non-crystalline Ga-Zn oxide of metal composition Ga:Zn = 1:2, O atom (of a hydroxyl; neighbours Zn at 1.91 Å (which has 4 O), Zn at 1.96 Å (4 O); H at 0.984 Å; 0.98 Å from the defect) at interstitial H (charge +1; as a hydroxyl; nearest metals Zn at 2.3 Å, Zn at 2.4 Å, Ga at 2.5 Å, Zn at 2.8 Å and Zn at 3.0 Å), 1 eV broadening applied, energy calibrant: measured ZnO peak by r²SCAN with a full core hole (remark: not checked against measurements; a learned potential made the glass) -> peak cross-section of the O K-edge absorption (1st of 2 peaks) 1.31 Mb, peak cross-section of the O K-edge absorption (2nd of 2 peaks) 0.45 Mb
non-crystalline In-Zn oxide of metal composition In:Zn = 5:1, mean spectrum of 8 random O atoms, pristine, quenched model 4, 1 eV broadening, energies calibrated against the measured ZnO peak by r²SCAN with a full core hole (remark: not checked against measurements; a learned potential made the glass) -> peak cross-section of the O K-edge absorption (1st of 2 peaks) 1.01 Mb, peak cross-section of the O K-edge absorption (2nd of 2 peaks) 0.70 Mb